Calculated properties

With r2SCAN+D4, we obtain for orthorhombic BiAgSeCl2 (space group Cmcm, No. 63) an ω<sub>max</sub>(Γ) without LO-TO splitting of 247 cm^-1.
Calculations on ZnNbVO<sub>6</sub> (zinc niobium vanadium oxide) (space group #8) with DFT-r2SCAN yield an ω<sub>max</sub>(Γ) without LO-TO splitting of 939 cm^-1.
Calculations on KInMo<sub>2</sub>O<sub>8</sub> (potassium indium molybdenum oxide) (space group #148) with DFT-r2SCAN yield an ω<sub>max</sub>(Γ) without LO-TO splitting of 960 cm^-1, a Raman shift of the strongest line from 120 to 400 cm⁻¹ of 376 cm^-1, a scattering efficiency S of the strongest band at Raman shifts from 120 to 400 cm⁻¹ of 109.9 10⁻⁹ per cm and steradian, a total Raman scattering efficiency in the 120–400 cm⁻¹ range (excluding LO modes) of 372.0 10⁻⁹ per cm and steradian and an integrated intensity of the strongest Raman peak between 120 and 400 cm⁻¹ relative to the whole spectrum of 17 %.
With DFT-r2SCAN, we obtain for tetragonal double perovskite Sr<sub>2</sub>GaSbO<sub>6</sub> an ω<sub>max</sub>(Γ) without LO-TO splitting of 784 cm^-1, an IR intensity ratio I<sub>max</sub>/ΣI of 23 %, an integrated intensity of the strongest infrared band of 1780 km/mol per formula unit and a volume-normalised total infrared band strength of 62.19 km/mol per Å³.
With DFT-r2SCAN, we obtain for TaVH<sub>4</sub> (tantalum vanadium hydride) (space group #123) an ω<sub>max</sub>(Γ) without LO-TO splitting of 1392 cm^-1, a min. optical phonon freq. of 168 cm^-1 and a frequency of H vibrating in phase with its periodic images of 1259 cm^-1.
Calculations on VCrSi<sub>4</sub> (vanadium chromium silicide) (space group #65) with DFT-r2SCAN yield an ω<sub>max</sub>(Γ) without LO-TO splitting of 448 cm^-1, a min. optical phonon freq. of 217 cm^-1 and an rms vibrational wavenumber of 316 cm^-1.
Calculations on LiGeCl<sub>3</sub> (space group #161) with DFT-r2SCAN yield an ω<sub>max</sub>(Γ) without LO-TO splitting of 272 cm^-1, a Raman shift of the strongest line from 120 to 400 cm⁻¹ of 149 cm^-1, a scattering efficiency S of the strongest band at Raman shifts from 120 to 400 cm⁻¹ of 465.0 10⁻⁹ per cm and steradian, a total Raman scattering efficiency in the 120–400 cm⁻¹ range (excluding LO modes) of 1582.6 10⁻⁹ per cm and steradian and an integrated intensity of the strongest Raman peak between 120 and 400 cm⁻¹ relative to the whole spectrum of 9 %.
With DFT-r2SCAN, we obtain for Y2Pb2Sn (space group P4/mmm) an ω<sub>max</sub>(Γ) without LO-TO splitting of 154 cm^-1, a min. optical phonon freq. of 30 cm^-1 and a frequency of Y vibrating in phase with its periodic images of 98 cm^-1.
Calculations on KSb(PO4)2 (space group R-3) with DFT-r2SCAN yield an ω<sub>max</sub>(Γ) without LO-TO splitting of 1287 cm^-1, a Raman shift of the strongest line from 120 to 400 cm⁻¹ of 393 cm^-1, a scattering efficiency S of the strongest band at Raman shifts from 120 to 400 cm⁻¹ of 257.7 10⁻⁹ per cm and steradian, a total Raman scattering efficiency in the 120–400 cm⁻¹ range (excluding LO modes) of 337.4 10⁻⁹ per cm and steradian and an integrated intensity of the strongest Raman peak between 120 and 400 cm⁻¹ relative to the whole spectrum of 56 %.
With DFT-r2SCAN, we obtain for Li<sub>4</sub>Al<sub>2</sub>Si (lithium aluminum silicide) (space group #166) an ω<sub>max</sub>(Γ) without LO-TO splitting of 422 cm^-1, a min. optical phonon freq. of 79 cm^-1 and an rms vibrational wavenumber of 291 cm^-1.
Calculations on LaLu<sub>2</sub>Rh intermetallic (space group #123) with DFT-r2SCAN yield an ω<sub>max</sub>(Γ) without LO-TO splitting of 130 cm^-1, a min. optical phonon freq. of 58 cm^-1 and a frequency of La vibrating in phase with its periodic images of 68 cm^-1.
Calculations on fergusonite LuNbO4 (space group C2/c) with DFT-r2SCAN yield an ω<sub>max</sub>(Γ) without LO-TO splitting of 812 cm^-1, a Raman shift of the strongest line from 120 to 400 cm⁻¹ of 324 cm^-1, a scattering efficiency S of the strongest band at Raman shifts from 120 to 400 cm⁻¹ of 274.1 10⁻⁹ per cm and steradian, a total Raman scattering efficiency in the 120–400 cm⁻¹ range (excluding LO modes) of 615.9 10⁻⁹ per cm and steradian and an area fraction of the most intense Raman band in the 120–400 cm⁻¹ range among all bands above 50 cm⁻¹ (excluding longitudinal modes) of 19 %.
Calculations on NaLiSO<sub>4</sub> (sodium lithium sulfate) (space group #82) with DFT-r2SCAN yield an ω<sub>max</sub>(Γ) without LO-TO splitting of 1104 cm^-1, a frequency of the most intense IR-active mode of 1104 cm^-1, an IR intensity ratio I<sub>max</sub>/ΣI of 44 %, an integrated intensity of the strongest infrared band of 1494 km/mol per formula unit and a volume-normalised total infrared band strength of 40.58 km/mol per Å³.
Calculations on Cs2CdP2O7 (space group C2/c) with DFT-r2SCAN yield an ω<sub>max</sub>(Γ) without LO-TO splitting of 1125 cm^-1, a Raman shift of the strongest line from 120 to 400 cm⁻¹ of 187 cm^-1, a scattering efficiency S of the strongest band at Raman shifts from 120 to 400 cm⁻¹ of 17.6 10⁻⁹ per cm and steradian, a total Raman scattering efficiency in the 120–400 cm⁻¹ range (excluding LO modes) of 32.9 10⁻⁹ per cm and steradian and an integrated intensity of the strongest Raman peak between 120 and 400 cm⁻¹ relative to the whole spectrum of 12 %.
With DFT-r2SCAN, we obtain for BaAuTlPb<sub>2</sub> intermetallic (space group #107) an ω<sub>max</sub>(Γ) without LO-TO splitting of 120 cm^-1, a min. optical phonon freq. of 21 cm^-1 and a frequency of Ba vibrating in phase with its periodic images of 55 cm^-1.
Calculations on LaCd<sub>2</sub>Zn<sub>2</sub> intermetallic (space group #139) with DFT-r2SCAN yield an ω<sub>max</sub>(Γ) without LO-TO splitting of 204 cm^-1, a min. optical phonon freq. of 73 cm^-1 and a frequency of La vibrating in phase with its periodic images of 79 cm^-1.